Task: estimate the AMSET without the carriers' screening of phonons (r²SCAN's bands fitted to HSE06's, with spin-orbit coupling) result for ordered CdSb0.5As0.5 (Pca2_1) (temperature: 600, bands: hse06, carriers: electrons, doping: 19).
Answer: share of polar phonons in the pure crystal's scattering of electrons at 600 K 89 %, rate at which polar phonons scatter electrons in the pure crystal at 600 K 48.9 per ps, conductivity with 10¹⁹ electrons per cm³ at 600 K by AMSET 205 S/cm and Seebeck coefficient with 10¹⁹ electrons per cm³ at 600 K by AMSET -346 μV/K

Task: estimate the AMSET without the carriers' screening of phonons (r²SCAN's bands fitted to HSE06's, with spin-orbit coupling) result for AgAuSiSe3 (Cc).
Answer: share of polar phonons in the pure crystal's scattering of electrons at 600 K 82 %, ratio of the best axis's peak power factor with electrons at 600 K by AMSET to the worst axis's at that doping 2.0, peak power factor with electrons at 600 K by AMSET along the best axis 15.2 μW/(cm K²), conductivity with 10¹⁹ electrons per cm³ at 600 K by AMSET 24 S/cm and mobility with 10¹⁹ electrons per cm³ at 600 K by AMSET 15 cm²/(V s)

Task: estimate the AMSET without the carriers' screening of phonons (r²SCAN's bands fitted to HSE06's, with spin-orbit coupling) result for chalcopyrite copper gallium telluride (temperature: 600, bands: hse06, carriers: electrons, doping: 19).
Answer: share of polar phonons in the pure crystal's scattering of electrons at 600 K 83 %, rate at which polar phonons scatter electrons in the pure crystal at 600 K 18.2 per ps, conductivity with 10¹⁹ electrons per cm³ at 600 K by AMSET 354 S/cm and Seebeck coefficient with 10¹⁹ electrons per cm³ at 600 K by AMSET -195 μV/K

Q: What does AMSET without the carriers' screening of phonons (r²SCAN's bands fitted to HSE06's, with spin-orbit coupling) give for AgCuSiTe3 (Cc) (temperature: 600, bands: hse06, carriers: electrons, doping: 19)?
A: The share of polar phonons in the pure crystal's scattering of electrons at 600 K is 66 %, the rate at which polar phonons scatter electrons in the pure crystal at 600 K is 40.1 per ps and the Seebeck coefficient with 10¹⁹ electrons per cm³ at 600 K by AMSET is -388 μV/K.

Q: What does AMSET without the carriers' screening of phonons (r²SCAN's bands fitted to HSE06's, with spin-orbit coupling) give for Zn2SnAs2I2 (P-4m2) (temperature: 600, bands: hse06, carriers: electrons, doping: 19)?
A: The share of polar phonons in the pure crystal's scattering of electrons at 600 K is 94 %, the rate at which polar phonons scatter electrons in the pure crystal at 600 K is 90.4 per ps and the Seebeck coefficient with 10¹⁹ electrons per cm³ at 600 K by AMSET is -220 μV/K.

Q: What does AMSET without the carriers' screening of phonons (r²SCAN's bands fitted to HSE06's, with spin-orbit coupling) give for Cu3SnP7 (P2_1/m) (temperature: 600, bands: hse06, carriers: electrons, doping: 19)?
A: The share of polar phonons in the pure crystal's scattering of electrons at 600 K is 87 %, the rate at which polar phonons scatter electrons in the pure crystal at 600 K is 15.4 per ps, the conductivity with 10¹⁹ electrons per cm³ at 600 K by AMSET is 254 S/cm and the Seebeck coefficient with 10¹⁹ electrons per cm³ at 600 K by AMSET is -344 μV/K.

Q: What does AMSET without the carriers' screening of phonons (r²SCAN's bands fitted to HSE06's, with spin-orbit coupling) give for Mg6NiO8 (Fm-3m)?
A: The share of polar phonons in the pure crystal's scattering of electrons at 600 K is 99 %, the ratio of the best axis's peak power factor with electrons at 600 K by AMSET to the worst axis's at that doping is 1.0, the peak power factor with electrons at 600 K by AMSET along the best axis is 4.3 μW/(cm K²), the conductivity with 10¹⁹ electrons per cm³ at 600 K by AMSET is 8 S/cm and the mobility with 10¹⁹ electrons per cm³ at 600 K by AMSET is 5 cm²/(V s).

Task: estimate the AMSET without the carriers' screening of phonons (r²SCAN's bands fitted to HSE06's, with spin-orbit coupling) result for Ag2MgSiTe4 (I-4) (temperature: 600, bands: hse06, carriers: electrons, doping: 19).
Answer: share of polar phonons in the pure crystal's scattering of electrons at 600 K 86 %, rate at which polar phonons scatter electrons in the pure crystal at 600 K 61.5 per ps, conductivity with 10¹⁹ electrons per cm³ at 600 K by AMSET 74 S/cm and Seebeck coefficient with 10¹⁹ electrons per cm³ at 600 K by AMSET -315 μV/K